We ran r2SCAN ΔSCF on r2SCAN+rVV10 geometries on a surface Ru atom (bonded to H and 9 Ru, and to N of the adsorbate; level with the adsorbate-free surface's top heavy atom) beside reacted Co(CO)3(NO) (turned into C3HCoNO4 (with H from the slab, on H and Ru)) on 1 ML H(fcc)/Ru(0001) (coverage 0.99 per nm²) (remark: its lab check passed, but had no case like this; other products may be lower) and found that its Ru 3d5/2 XPS peak position on a Fermi-referenced binding-energy scale calibrated with one measured line is 279.99 eV, its Ru 3d5/2 CLS relative to the substrate component is 0.00 eV, its Ru 3d5/2 initial-state shift vs. the substrate line is 0.00 eV and its final-state component of the Ru 3d5/2 CLS (referenced to the substrate line) is 0.00 eV.
We ran PBEsol ΔSCF on r2SCAN+rVV10 geometries on a surface Ru atom (bonded to 6 Al and 4 Ru, and to Cl and Nb of the adsorbate; 0.2 Å above the adsorbate-free surface's top heavy atom) beside reacted NbCl5 (split into Cl3Nb (on Al and Ru) and 2 × Cl (on Al and Ru)) on clean (110)-oriented RuAl surface (coverage 1.00 per nm²) (remark: its lab check passed, but had no case like this; its calibration, in a metal, may not carry over; other products may be lower) and found that its Ru 3d5/2 XPS peak position on a Fermi-referenced binding-energy scale calibrated with one measured line is 279.03 eV.